Formula  System  Method  Remark  Result
bulk solid GeH$_{4}$  P212121 molecular crystal, primitive cell of 4 formula units  r²SCAN+rVV10//rev-vdW-DF2  the same calculation in rev-vdW-DF2 missed its lab check on differences between like compounds; melting and decomposition are ignored  log10 VP (Pa, -175 °C) 1.9; log10 VP (Pa, -125 °C) 5.1; log10 VP (Pa, 25 °C) 8.0; sublimation temperature T$_{sub}$ at a vapour pressure of 1 mmHg 100 K
solid Sn(iPr-amd)2  molecular crystal of Pbca symmetry, primitive cell containing 8 formula units  PBE0-D4//rev-vdW-DF2  the same calculation in rev-vdW-DF2 missed its lab check on differences between like compounds; melting and decomposition are ignored; this method overstates metal-organics' vapor pressures, on average over tenfold  log10 VP (Pa, 25 °C) -0.9; log10 VP (Pa, 100 °C) 2.8; log10 VP (Pa, 150 °C) 4.5; log10 VP (Pa, 200 °C) 5.8; sublimation temperature T$_{sub}$ at a vapour pressure of 1 mmHg 357 K
solid Ta2I10  molecular crystal, space group P-1, 1 formula unit per primitive cell, hypothetical packing copied from the Nb analogue  r²SCAN+rVV10//rev-vdW-DF2  the same calculation in rev-vdW-DF2 missed its lab check on differences between like compounds; melting and decomposition are ignored; the crystal's vibrations may need more k-points  log10 VP (Pa, 25 °C) -5.6; log10 VP (Pa, 225 °C) 2.8; log10 VP (Pa, 275 °C) 3.9; log10 VP (Pa, 325 °C) 4.8; sublimation temperature T$_{sub}$ at a vapour pressure of 1 mmHg 473 K
solid Ga(CH6N2)(Me)3 (CH6N2 has SMILES CNN)  molecular crystal, space group P21/c, Z = 4 in the primitive cell  PBE0-D4//rev-vdW-DF2  the same calculation in rev-vdW-DF2 missed its lab check on differences between like compounds; melting and decomposition are ignored; this method overstates metal-organics' vapor pressures, on average over tenfold  log10 VP (Pa, 25 °C) 0.8; log10 VP (Pa, 75 °C) 3.0; log10 VP (Pa, 125 °C) 4.6; sublimation temperature T$_{sub}$ at a vapour pressure of 1 mmHg 326 K
solid Sn(S2CNEt2)2(Me)2  molecular crystal, space group C2/c, Z = 6 in the primitive cell  rev-vdW-DF2  this method missed its lab check on differences between like compounds; melting and decomposition are ignored; this method overstates metal-organics' vapor pressures, on average over tenfold; this functional's sublimation energies depend on the pseudopotentials  log10 VP (Pa, 25 °C) -7.5; log10 VP (Pa, 150 °C) 0.1; log10 VP (Pa, 200 °C) 1.9; log10 VP (Pa, 250 °C) 3.5; sublimation temperature T$_{sub}$ at a vapour pressure of 1 mmHg 478 K
solid In(C5H10NOS)3 (C5H10NOS has SMILES CCN(CC)C(=O)[S-])  molecular crystal, space group P-1, Z = 2 in the primitive cell  PBE0-D4//rev-vdW-DF2  the same calculation in rev-vdW-DF2 missed its lab check on differences between like compounds; melting and decomposition are ignored; this method overstates metal-organics' vapor pressures, on average over tenfold; a very soft mode may overstate the entropy and pressure  log10 VP (Pa, 25 °C) -7.3; log10 VP (Pa, 175 °C) 2.3; log10 VP (Pa, 225 °C) 4.2; log10 VP (Pa, 275 °C) 5.7; sublimation temperature T$_{sub}$ at a vapour pressure of 1 mmHg 444 K
solid Zn(C9H16NO)2 (C9H16NO has SMILES CCCCN=C(C)C=C(C)[O-])  molecular crystal, space group P-1, Z = 2 in the primitive cell  r²SCAN-D4//rev-vdW-DF2  the same calculation in rev-vdW-DF2 missed its lab check on differences between like compounds; melting and decomposition are ignored; this method overstates metal-organics' vapor pressures, on average over tenfold  log10 VP (Pa, 25 °C) -3.5; log10 VP (Pa, 125 °C) 2.2; log10 VP (Pa, 175 °C) 4.1; log10 VP (Pa, 225 °C) 5.6; sublimation temperature T$_{sub}$ at a vapour pressure of 1 mmHg 395 K
solid Al3(NMe2)3H6  molecular crystal, space group P21/c, Z = 4 in the primitive cell  PBE0-D4//rev-vdW-DF2  the same calculation in rev-vdW-DF2 missed its lab check on differences between like compounds; melting and decomposition are ignored; this method overstates metal-organics' vapor pressures, on average over tenfold  log10 VP (Pa, 25 °C) -0.9; log10 VP (Pa, 100 °C) 2.3; log10 VP (Pa, 150 °C) 3.7; log10 VP (Pa, 200 °C) 4.9; sublimation temperature T$_{sub}$ at a vapour pressure of 1 mmHg 369 K
bulk solid Al$_{2}$Br$_{6}$  molecular crystal, space group P21/c, Z = 2 in the primitive cell  r²SCAN+rVV10//rev-vdW-DF2  the same calculation in rev-vdW-DF2 missed its lab check on differences between like compounds; melting and decomposition are ignored; a very soft mode may overstate the entropy and pressure  log10 VP (Pa, 25 °C) 0.3; log10 VP (Pa, 50 °C) 1.5; log10 VP (Pa, 100 °C) 3.3; log10 VP (Pa, 150 °C) 4.7; sublimation temperature T$_{sub}$ at a vapour pressure of 1 mmHg 339 K
solid Ga2(C4H7O3)2(Me)4 (C4H7O3 has SMILES COC(=O)C(C)[O-])  molecular crystal, space group P21/c, Z = 2 in the primitive cell  PBE0-D4//rev-vdW-DF2  the same calculation in rev-vdW-DF2 missed its lab check on differences between like compounds; melting and decomposition are ignored; this method overstates metal-organics' vapor pressures, on average over tenfold  log10 VP (Pa, 25 °C) -2.5; log10 VP (Pa, 75 °C) 0.6; log10 VP (Pa, 125 °C) 3.0; log10 VP (Pa, 175 °C) 4.8; sublimation temperature T$_{sub}$ at a vapour pressure of 1 mmHg 378 K
bulk solid Ru(C$_{5}$H$_{5}$)(CO)$_{2}$Cl  molecular crystal, space group P21/c, Z = 4 in the primitive cell  r²SCAN+rVV10//rev-vdW-DF2  the same calculation in rev-vdW-DF2 missed its lab check on differences between like compounds; melting and decomposition are ignored  log10 VP (Pa, 25 °C) -2.3; log10 VP (Pa, 50 °C) -1.0; log10 VP (Pa, 100 °C) 1.2; log10 VP (Pa, 150 °C) 2.9; sublimation temperature T$_{sub}$ at a vapour pressure of 1 mmHg 398 K
solid Ru(C6H5O)(C5H5) (C6H5O has SMILES [O-]C=C1C=CC=C1)  molecular crystal, space group P212121, 4 formula units per primitive cell, hypothetical packing copied from the Fe analogue  r²SCAN-D4//rev-vdW-DF2  the same calculation in rev-vdW-DF2 missed its lab check on differences between like compounds; melting and decomposition are ignored; this method overstates metal-organics' vapor pressures, on average over tenfold  log10 VP (Pa, 25 °C) 0.3; log10 VP (Pa, 50 °C) 1.5; log10 VP (Pa, 100 °C) 3.4; log10 VP (Pa, 150 °C) 4.9; sublimation temperature T$_{sub}$ at a vapour pressure of 1 mmHg 338 K
solid Ga2(C2H6NO)2(Me)4 (C2H6NO has SMILES CN(C)[O-])  molecular crystal, space group P21/c, Z = 2 in the primitive cell  r²SCAN-D4//rev-vdW-DF2  the same calculation in rev-vdW-DF2 missed its lab check on differences between like compounds; melting and decomposition are ignored; this method overstates metal-organics' vapor pressures, on average over tenfold  log10 VP (Pa, 25 °C) 0.1; log10 VP (Pa, 75 °C) 2.5; log10 VP (Pa, 125 °C) 4.3; sublimation temperature T$_{sub}$ at a vapour pressure of 1 mmHg 339 K
solid C5H10Si (SMILES C#C[Si](C)(C)C)  P21 molecular crystal, primitive cell of 6 formula units  r²SCAN+rVV10//rev-vdW-DF2  the same calculation in rev-vdW-DF2 missed its lab check on differences between like compounds; melting and decomposition are ignored  log10 VP (Pa, -100 °C) -0.7; log10 VP (Pa, -50 °C) 2.6; log10 VP (Pa, 0 °C) 4.6; log10 VP (Pa, 25 °C) 5.4; sublimation temperature T$_{sub}$ at a vapour pressure of 1 mmHg 215 K
solid Mo(C5H4tBu)2Br2  P21212 molecular crystal, primitive cell of 2 formula units  rev-vdW-DF2  this method missed its lab check on differences between like compounds; melting and decomposition are ignored; this method overstates metal-organics' vapor pressures, on average over tenfold; this functional's sublimation energies depend on the pseudopotentials  log10 VP (Pa, 25 °C) -9.9; log10 VP (Pa, 225 °C) 0.6; log10 VP (Pa, 275 °C) 2.0; log10 VP (Pa, 325 °C) 3.2; sublimation temperature T$_{sub}$ at a vapour pressure of 1 mmHg 551 K
solid Zr2(C6H15NSi)2(NMe2)4 (C6H15NSi has SMILES CC(C)(C)[Si](C)(C)[N-2])  molecular crystal, space group P21/c, 2 formula units per primitive cell  r²SCAN-D4//rev-vdW-DF2  the same calculation in rev-vdW-DF2 missed its lab check on differences between like compounds; melting and decomposition are ignored; this method overstates metal-organics' vapor pressures, on average over tenfold; a very soft mode may overstate the entropy and pressure  log10 VP (Pa, 25 °C) -3.0; log10 VP (Pa, 100 °C) 1.6; log10 VP (Pa, 150 °C) 3.8; log10 VP (Pa, 200 °C) 5.5; sublimation temperature T$_{sub}$ at a vapour pressure of 1 mmHg 383 K
solid La2(C4H14NSi2)6 (C4H14NSi2 has SMILES C[SiH](C)[N-][SiH](C)C)  molecular crystal, space group P-1, Z = 2 in the primitive cell  r²SCAN+rVV10//rev-vdW-DF2  the same calculation in rev-vdW-DF2 missed its lab check on differences between like compounds; melting and decomposition are ignored  log10 VP (Pa, 25 °C) -7.2; log10 VP (Pa, 125 °C) 0.3; log10 VP (Pa, 175 °C) 2.7; log10 VP (Pa, 225 °C) 4.7; sublimation temperature T$_{sub}$ at a vapour pressure of 1 mmHg 434 K
solid Ru(C5H4Me)(CO)2I  molecular crystal, space group P-1, Z = 2 in the primitive cell  rev-vdW-DF2  this method missed its lab check on differences between like compounds; melting and decomposition are ignored; this method overstates metal-organics' vapor pressures, on average over tenfold; this functional's sublimation energies depend on the pseudopotentials  log10 VP (Pa, 25 °C) -1.6; log10 VP (Pa, 50 °C) -0.2; log10 VP (Pa, 100 °C) 1.9; log10 VP (Pa, 150 °C) 3.5; sublimation temperature T$_{sub}$ at a vapour pressure of 1 mmHg 379 K
solid Ga2(C8H18As)2(Et)4 (C8H18As has SMILES CC(C)(C)[As-]C(C)(C)C)  molecular solid, space group: P2/c, formula units per primitive cell: 2, packing: hypothetical, from the In analog  r²SCAN+rVV10//rev-vdW-DF2  the same calculation in rev-vdW-DF2 missed its lab check on differences between like compounds; melting and decomposition are ignored  log10 VP (Pa, 25 °C) -8.7; log10 VP (Pa, 150 °C) -0.7; log10 VP (Pa, 200 °C) 1.3; log10 VP (Pa, 250 °C) 2.9; sublimation temperature T$_{sub}$ at a vapour pressure of 1 mmHg 498 K
solid B3N3H12 (SMILES [BH2-]1[NH2+][BH2-][NH2+][BH2-][NH2+]1)  molecular crystal, space group Pbcm, 4 formula units per primitive cell  PBE0-D4//rev-vdW-DF2  the same calculation in rev-vdW-DF2 missed its lab check on differences between like compounds; melting and decomposition are ignored  log10 VP (Pa, 25 °C) -4.7; log10 VP (Pa, 175 °C) 1.8; log10 VP (Pa, 225 °C) 3.1; log10 VP (Pa, 275 °C) 4.1; sublimation temperature T$_{sub}$ at a vapour pressure of 1 mmHg 460 K
solid Hf2(NMe2)8  molecular crystal, space group C2/c, 2 formula units per primitive cell  r²SCAN-D4//rev-vdW-DF2  the same calculation in rev-vdW-DF2 missed its lab check on differences between like compounds; melting and decomposition are ignored; this method overstates metal-organics' vapor pressures, on average over tenfold; a very soft mode may overstate the entropy and pressure  log10 VP (Pa, -50 °C) -0.9; log10 VP (Pa, 0 °C) 3.0; log10 VP (Pa, 25 °C) 4.4; log10 VP (Pa, 50 °C) 5.7; sublimation temperature T$_{sub}$ at a vapour pressure of 1 mmHg 260 K
solid Ga(PMe3)Cl3  molecular crystal, space group P21/m, 2 formula units per primitive cell, hypothetical packing copied from the Al analogue  rev-vdW-DF2  this method missed its lab check on differences between like compounds; melting and decomposition are ignored; this method overstates metal-organics' vapor pressures, on average over tenfold; this functional's sublimation energies depend on the pseudopotentials  log10 VP (Pa, 25 °C) -4.4; log10 VP (Pa, 125 °C) 0.6; log10 VP (Pa, 175 °C) 2.3; log10 VP (Pa, 225 °C) 3.6; sublimation temperature T$_{sub}$ at a vapour pressure of 1 mmHg 442 K
solid Zn4(C4H10NO)3(OMe)(Me)4 (C4H10NO has SMILES CCN([O-])CC)  molecular crystal, space group R3, 1 formula unit per primitive cell  rev-vdW-DF2  this method missed its lab check on differences between like compounds; melting and decomposition are ignored; this method overstates metal-organics' vapor pressures, on average over tenfold; this functional's sublimation energies depend on the pseudopotentials  log10 VP (Pa, 25 °C) -6.5; log10 VP (Pa, 150 °C) 0.7; log10 VP (Pa, 200 °C) 2.5; log10 VP (Pa, 250 °C) 3.9; sublimation temperature T$_{sub}$ at a vapour pressure of 1 mmHg 462 K
solid Os(C7H8)(C6H8) (C7H8 has SMILES Cc1ccccc1, C6H8 has SMILES C1=CCCC=C1)  molecular solid, space group: P-1, formula units per primitive cell: 2, packing: hypothetical, from the Ru analog  r²SCAN+rVV10//rev-vdW-DF2  the same calculation in rev-vdW-DF2 missed its lab check on differences between like compounds; melting and decomposition are ignored  log10 VP (Pa, 25 °C) -2.0; log10 VP (Pa, 50 °C) -0.6; log10 VP (Pa, 100 °C) 1.7; log10 VP (Pa, 150 °C) 3.4; sublimation temperature T$_{sub}$ at a vapour pressure of 1 mmHg 386 K
solid Ga(dmap)2Cl  molecular crystal, space group P-1, Z = 2 in the primitive cell  r²SCAN+rVV10//rev-vdW-DF2  the same calculation in rev-vdW-DF2 missed its lab check on differences between like compounds; melting and decomposition are ignored  log10 VP (Pa, 25 °C) -3.7; log10 VP (Pa, 75 °C) -0.8; log10 VP (Pa, 125 °C) 1.4; log10 VP (Pa, 175 °C) 3.1; sublimation temperature T$_{sub}$ at a vapour pressure of 1 mmHg 419 K
solid In(iPr-amd)2Cl  molecular crystal, space group C2/c, Z = 2 in the primitive cell  r²SCAN+rVV10//rev-vdW-DF2  the same calculation in rev-vdW-DF2 missed its lab check on differences between like compounds; melting and decomposition are ignored  log10 VP (Pa, 25 °C) -6.7; log10 VP (Pa, 125 °C) -0.3; log10 VP (Pa, 175 °C) 1.8; log10 VP (Pa, 225 °C) 3.5; sublimation temperature T$_{sub}$ at a vapour pressure of 1 mmHg 457 K
bulk solid HfBr$_{4}$  molecular crystal, space group Pa-3, 8 formula units per primitive cell, hypothetical packing copied from the Ti analogue  PBE0-D4//rev-vdW-DF2  the same calculation in rev-vdW-DF2 missed its lab check on differences between like compounds; melting and decomposition are ignored; the real compound may be bridged, and far less volatile  log10 VP (Pa, -50 °C) -1.3; log10 VP (Pa, 0 °C) 1.5; log10 VP (Pa, 25 °C) 2.5; log10 VP (Pa, 50 °C) 3.3; sublimation temperature T$_{sub}$ at a vapour pressure of 1 mmHg 289 K
bulk solid WOCl$_{4}$  chain structure, space group I4, 1 formula unit per primitive cell  r²SCAN-D4//rev-vdW-DF2  the same calculation in rev-vdW-DF2 missed its lab check on differences between like compounds; melting and decomposition are ignored  log10 VP (Pa, 25 °C) -0.8; log10 VP (Pa, 75 °C) 1.6; log10 VP (Pa, 125 °C) 3.3; log10 VP (Pa, 175 °C) 4.6; sublimation temperature T$_{sub}$ at a vapour pressure of 1 mmHg 363 K
bulk solid HgCl$_{2}$  Pnma molecular crystal, 4 f.u. per primitive cell  r²SCAN-D4//rev-vdW-DF2  the same calculation in rev-vdW-DF2 missed its lab check on differences between like compounds; melting and decomposition are ignored  log10 VP (Pa, 25 °C) -1.0; log10 VP (Pa, 50 °C) 0.1; log10 VP (Pa, 100 °C) 1.8; log10 VP (Pa, 150 °C) 3.1; sublimation temperature T$_{sub}$ at a vapour pressure of 1 mmHg 385 K
solid Al2(C2H6NO)2(Et)4 (C2H6NO has SMILES NCC[O-])  molecular crystal, space group P21/c, Z = 2 in the primitive cell  rev-vdW-DF2  this method missed its lab check on differences between like compounds; melting and decomposition are ignored; this method overstates metal-organics' vapor pressures, on average over tenfold; this functional's sublimation energies depend on the pseudopotentials  log10 VP (Pa, 25 °C) -7.3; log10 VP (Pa, 150 °C) 0.3; log10 VP (Pa, 200 °C) 2.2; log10 VP (Pa, 250 °C) 3.8; sublimation temperature T$_{sub}$ at a vapour pressure of 1 mmHg 470 K
solid Ga2(C12H18N2O2)(Me)4 (C12H18N2O2 has SMILES CC([O-])=CC(C)=NCCN=C(C)C=C(C)[O-])  1-formula-unit primitive cell of a hypothetical P-1 molecular crystal, packed as in the analogous Al compound  r²SCAN-D4//rev-vdW-DF2  the same calculation in rev-vdW-DF2 missed its lab check on differences between like compounds; melting and decomposition are ignored; this method overstates metal-organics' vapor pressures, on average over tenfold  log10 VP (Pa, 25 °C) -5.6; log10 VP (Pa, 125 °C) 0.5; log10 VP (Pa, 175 °C) 2.5; log10 VP (Pa, 225 °C) 4.1; sublimation temperature T$_{sub}$ at a vapour pressure of 1 mmHg 437 K
solid Ru(C5H3BrI)(C5H5) (C5H3BrI has SMILES Brc1c[cH-]cc1I)  molecular crystal, space group P212121, 4 formula units per primitive cell, hypothetical packing copied from the Fe analogue  r²SCAN-D4//rev-vdW-DF2  the same calculation in rev-vdW-DF2 missed its lab check on differences between like compounds; melting and decomposition are ignored; this method overstates metal-organics' vapor pressures, on average over tenfold  log10 VP (Pa, 25 °C) 1.0; log10 VP (Pa, 50 °C) 2.2; log10 VP (Pa, 100 °C) 4.0; log10 VP (Pa, 150 °C) 5.4; sublimation temperature T$_{sub}$ at a vapour pressure of 1 mmHg 322 K